Computed values

crystal	symmetry	theory	result
DyVO4	I41/amd	r²SCAN	hole eff. mass (ab plane) 3.5 mₑ; mh* (∥ c) 6.8 mₑ
Cs3RbAu4	Pmmm	r²SCAN	energy above the convex hull 14 meV/atom; E_coh per atom 2.40 eV per atom; mass per unit volume 6.96 g cm⁻³; formation energy with SOC -0.281 eV per atom
Pd₂AuBr₆	C2/m, monoclinic	HSE06	largest unsigned sphere-projected magnetic moment among gold sites 0.36 μ_B
Ba₆ZnMn₂Cl₆F₁₂	P3̄, trigonal	HSE06	computed E_gap 5.28 eV
BaCa₂Mg₉	R3̄m, rhombohedral	r²SCAN	shear modulus 20.4 GPa; elastic modulus (E) 50.1 GPa; Poisson ratio (ν) 0.23; mass per unit volume 2.10 g cm⁻³; inverse volume compressibility 30.6 GPa; universal anisotropic index 0.14
MgZnMnF₆	P3̄1c, trigonal	r2SCAN+U	shear modulus 39.1 GPa; elastic modulus (E) 103 GPa; Poisson ratio (ν) 0.32; mass per unit volume 4.07 g cm⁻³; inverse volume compressibility 94.5 GPa; universal anisotropic index 0.50
Sr₁₂Al₁₄O₃₃ (S12A7)	I4̄, tetragonal	r²SCAN	inverse volume compressibility 97.4 GPa
Cs2YbInI6	Fm-3m	r2SCAN+rVV10	avg. Bader charge (Cs) 0.87 e; avg. Bader charge (Yb) 1.63 e; avg. Bader charge (In) 0.83 e; avg. Bader charge (I) -0.70 e
Sr₃Rh₂Sn₇	Cmmm, orthorhombic	r²SCAN	imaginary part of the interband dielectric function at 0.5 eV 84; imaginary part of the interband dielectric function at 0.75 eV 37; imaginary part of the interband dielectric function at 1 eV 36; imaginary part of the interband dielectric function at 1.25 eV 28; imaginary part of the interband dielectric function at 1.5 eV 20; imaginary part of the interband dielectric function at 2 eV 12
Cs₂RbMnF₆	I4/m, tetragonal	r2SCAN+U	electron occupation of the 2p subshell per fluorine atom 5.7; F 2p-band center vs. VBM (occupied states) -3.56 eV
Na₂(IO₃)(OH)	Pmn2₁, orthorhombic	r²SCAN	H–O nearest-neighbor distance 0.97 Å; I–O nearest-neighbor distance 1.82 Å; Na–O nearest-neighbor distance 2.34 Å
SrCa₂Se₃	Immm, orthorhombic	r2SCAN+rVV10	energy above the convex hull 15 meV/atom; E_coh per atom 4.75 eV per atom; mass per unit volume 4.10 g cm⁻³